Simulation summary

| compound | space group | system | theory | remark | enthalpy of formation [eV atom⁻¹] |
|---|---|---|---|---|---|
| trigonal NbZr2N3 | P-3m1 | - | PET-OMAD-S (machine-learned potential) | - | -1.71 |
| TlLuTe2 | R-3m | - | TPSS | doubtful: it includes the strain energy of another functional's geometry | -1.03 |
| tetragonal TiNbPt4Al2 | P4/mmm | - | revTPSS | doubtful: it includes the strain energy of another functional's geometry | -0.78 |
| tetragonal NaAgO | I4/mmm | - | GGA-PBE | - | -0.84 |
| tetragonal CaMnSn | P4/nmm | - | WC | not the ground state; doubtful: it includes the strain energy of another functional's geometry | -0.22 |
| tetragonal LiCuCl2 | P4/mmm | - | PBEsol+D3(BJ) | - | -1.14 |
| trigonal InNbC2 | P3m1 | P3m1 chemical order, 38% hetero-pairs | MACE-MPA-0 (machine-learned potential) | - | 0.55 |
| spinel cadmium thiochromite | - | - | GGA-PBE | - | -0.73 |
| AuInFe4Se8 | F-43m | - | r2SCAN meta-GGA | doubtful: it includes the strain energy of another functional's geometry | -0.18 |
| rhombohedral ordered Ca3P0.5As1.5 | R-3m | - | GGA-PBEsol | - | -0.90 |
| tetragonal Sr2TiTaO6 | P4/mmm | - | GGA-PBEsol | - | -3.18 |
| Sc2Tl | P63/mmc | - | PET-MAD-S 1.6 (machine-learned potential) | - | -0.35 |